r²SCAN50 run on Al4P2AsSb (R3m) finished: computed energy band gap = 2.88 eV
HSE run on HfZr5In3N3 (Cm) finished: computed energy band gap = 0.00 eV
GGA-PBEsol run on Sc2InBN4 (Pm) finished: volume = 12.2 Å^3/atom
vdW-DF2 run on Ba2HFI2 (P-4m2) finished: volume = 31.3 Å^3/atom
r²SCAN run on LuSeF (Cmcm) finished: E − E(P4/nmm) = -57.23 meV per atom
r²SCANh run on SiC (P4_2/mnm), -0.8% biaxial strain in the (001) plane finished: computed energy band gap = 3.03 eV [measured: unstrained SiC (hexagonal, P63mc): band gap 3.26 eV]
r²SCAN run on PdRb2ClF2Br (Amm2) finished: formation enthalpy = -1.96 eV atom⁻¹
r²SCAN run on Zr2WSi6 (C222) (remark: without LO-TO splitting) finished: highest phonon wavenumber at q = 0 (without LO–TO splitting) = 404 cm-1
PET-MAD-S 1.6 (machine-learned potential) run on InCu7 (Fm-3m) finished: incompressibility = 124 GPa
SevenNet-l3i5 (machine-learned potential) run on RuLa2NaO6 (C2/m) (remark: not the ground state) finished: VRH shear modulus G = 34.05 GPa, polycrystalline Young's modulus (Hill) = 90.88 GPa, Hill-averaged Poisson ratio = 0.335, aggregate compressional wave velocity V_P = 4.770 km/s, S-wave velocity of the polycrystalline material = 2.379 km/s, Debye temperature Θ_D from the average sound velocity = 331.8 K
DFT-LDA run on ZnN2F2 (C2/m) finished: volume = 12.6 Å^3/atom
MACE-MPA-0 (machine-learned potential) run on Rh6AlHf2Sc3 (Immm), -3.6% biaxial strain in the (010) plane finished: frequency of the lowest Γ-point optical mode (negative values denote imaginary frequencies) = 66.85 cm-1